DFT results

FrCu2IBr2 [P21/m] by r2SCAN+rVV10 -> field gradient Vzz (Fr) -5.36 ×10²¹ V/m², field gradient's asymmetry (Fr) 0.98, field gradient Vzz (Cu) -2.09 ×10²¹ V/m², field gradient's asymmetry (Cu) 0.69, quadrupole coupling size (Cu) 11.1 MHz, highest NQR line (Cu) 5.99 MHz
Sc3ZnC [Imma] by r2SCAN meta-GGA -> formation energy -0.53 eV/atom
YbGa2Al2 [I4/mmm] by r2SCAN meta-GGA -> mean Bader charge (Yb) 1.37 e, mean Bader charge (Ga) -1.90 e, mean Bader charge (Al) 1.22 e
Cs3RbMg2Br8 [P-3m1] by HSE06 hybrid DFT -> theoretical band gap 5.36 eV
AgAlSnS4 [I-4] by r2SCAN meta-GGA -> field gradient Vzz (Sn) -1.23 ×10²¹ V/m², field gradient's asymmetry (Sn) 0.00, field gradient Vzz (S) 12.2 ×10²¹ V/m², field gradient's asymmetry (S) 0.67, quadrupole coupling size (S) 20.5 MHz, highest NQR line (S) 11.0 MHz
Rb4GeO4 [P21/c] by r2SCAN meta-GGA -> field gradient Vzz (Ge) 1.53 ×10²¹ V/m², field gradient's asymmetry (Ge) 0.60, quadrupole coupling size (Ge) 7.27 MHz, highest NQR line (Ge) 1.18 MHz
La6SbAs2P3 [C2/m] by r2SCAN+rVV10 -> permittivity at 633 nm (ε1) 7.6, permittivity at 633 nm (ε2) 8.2
TaPd4Cu3 [I4/mmm] by r2SCAN meta-GGA -> reflectance (450 nm) 65 %, reflectance (550 nm) 62 %, reflectance (633 nm) 61 %, reflectance (650 nm) 61 %